Simulation summary

compound; symmetry; case; functional; result
ZrCu₂Cd; Fm3̄m, cubic; palladium atom occupying a copper lattice site, 1 in 16; PBE; density of states within about 0.4 eV of the Fermi level 0.442 states/eV per atom
1T-vanadium ditelluride; P3̄m1, trigonal; two-dimensional structure, 4 layers; LDA; calculated band gap 0.00 eV
TaTiNb₂C₂; P3m1, trigonal; tungsten atom occupying a titanium lattice site (site 1 of 2), 25% W; PBEsol; density of states within about 0.4 eV of the Fermi level 0.525 states/eV per atom
As₄S₃Se₃; Cm, monoclinic; -; PBEsol+D3(BJ); hole mass (harmonic mean over directions) 0.345 m_e